Calculated properties

## Li2PdGa in F-43m
PBEsol results
electronic DOS in a window of about ±0.2 eV centered on the Fermi energy: 0.360 states/eV per atom
mean Fermi speed: 8.637 10⁵ m/s